Computed values

1. GaAlPAs [R3m], In substituting for Al, 1 in 7: r2SCAN substitution energy E_sub 0.80 eV
2. Sb2TeSe [P3m1], P substituting for Te (site 2 of 3), 1 in 9: r2SCAN+D3(BJ) (remark: doubtful: it includes the strain energy of another functional's geometry) substitution energy E_sub 0.74 eV
3. orthorhombic ordered PbZr₀.₅Ti₀.₅O₃ [Pmm2], Cl atom occupying an O lattice site (next to 2 Ti), substituted fraction x = 1/24: LDA (remark: doubtful: it includes the strain energy of another functional's geometry) substitution energy E_sub 3.00 eV
4. tetragonal ordered YSc₀.₅In₀.₅N₂ [I-4m2], Si atom occupying a N lattice site (next to 1 In, 2 Sc and 3 Y), substituted fraction x = 1/16: PBE substitution energy E_sub 5.05 eV
5. fcc Ru, Co substitutional, substituted fraction x = 1/27: PBE (remark: doubtful: it includes the strain energy of another functional's geometry) substitution energy E_sub 0.30 eV
6. TiVTe₄, Bi atom occupying a Te lattice site (next to 1 Ti and 2 V) in a sheet, substituted fraction x = 1/24: r2SCAN (remark: doubtful: it includes the strain energy of another functional's geometry) substitution energy E_sub 1.20 eV
7. orthorhombic Hf₂Mo₂CN [Cmmm], B atom occupying a N lattice site, substituted fraction x = 1/4: PBEsol substitution energy E_sub 2.57 eV
8. SnSSe [I41md], In substituting for Sn, 1 in 8: AM05 (remark: doubtful: it includes the strain energy of another functional's geometry) substitution energy E_sub 0.59 eV
9. TiSi2C3 [P3m1], Zr substituting for Ti (site 1 of 2), 1 in 8: PET-OMat-S (machine-learned potential) substitution energy E_sub 0.62 eV
10. rhombohedral ordered Hf₀.₂Ti₀.₈N [R-3m], Zr atom occupying a Hf lattice site, substituted fraction x = 1/4: PBE substitution energy E_sub -0.03 eV
11. HgZn3S4 [P-4m2], Cu substituting for Hg, under +1.2% of biaxial strain in the (001) plane (on the ordered crystal's own axes), 1 in 4: LDA (remark: doubtful: it includes the strain energy of another functional's geometry) substitution energy E_sub 0.54 eV
12. monoclinic ordered Sn₀.₅GeSi₁.₅N₄ [C2], Ga atom occupying a Si lattice site (site 1 of 2), substituted fraction x = 1/6: SevenNet-l3i5+D3(BJ) (machine-learned potential) substitution energy E_sub 2.95 eV
13. TiPtSe3Te, I substituting for Te in a sheet, 1 in 6: PET-MAD-S 1.6 (machine-learned potential) substitution energy E_sub -0.10 eV
14. chalcopyrite CuInSe2 [I-42d], Zn substituting for In, 1 in 8: PBEsol substitution energy E_sub 0.02 eV
15. Ge [P43212], Si substituting for Ge (site 1 of 2), 1 in 24: PBEsol (remark: doubtful) substitution energy E_sub 0.21 eV
16. alpha-Si₃N₄ [P31c], S atom occupying a N lattice site (site 3 of 4), substituted fraction x = 1/16: PBE (remark: doubtful) substitution energy E_sub 4.95 eV
17. trigonal SrGaGeH [P3m1], La atom occupying a Sr lattice site, substituted fraction x = 1/9: PBEsol+D3 (remark: doubtful: it includes the strain energy of another functional's geometry) substitution energy E_sub 0.16 eV
18. vacancy-ordered double perovskite Cs₂TeCl₆, Bi atom occupying a Te lattice site, substituted fraction x = 1/4: PET-OMat-S (machine-learned potential) substitution energy E_sub -0.71 eV
19. tetragonal KNbO₃, Ba atom occupying a K lattice site, substituted fraction x = 1/8: MACE-MPA-0 (machine-learned potential) substitution energy E_sub -2.53 eV
20. cubic ordered Cd₀.₇₅Zn₀.₂₅Se [P-43m], As atom occupying a Se lattice site, substituted fraction x = 1/16: PET-OMat-S (machine-learned potential) substitution energy E_sub 1.62 eV
21. rhombohedral Li₂IrReO₆ [R3], Nb atom occupying a Re lattice site, substituted fraction x = 1/4: PBEsol (remark: doubtful) substitution energy E_sub -3.02 eV
22. trigonal CdZn₅O₆ [P3m1], Cu atom occupying a Zn lattice site (site 2 of 5), substituted fraction x = 1/15: LDA (remark: doubtful: it includes the strain energy of another functional's geometry) substitution energy E_sub 2.76 eV
23. CoCuSi2 [Pmc21], Pd substituting for Co, 1 in 8: vdW-DF2 (remark: doubtful: it includes the strain energy of another functional's geometry) substitution energy E_sub 0.53 eV
24. H2CdO2 [P-3m1], Al substituting for Cd, under +1% of biaxial strain in the (0001) plane (on the ordered crystal's own axes), 1 in 6: LDA substitution energy E_sub -3.14 eV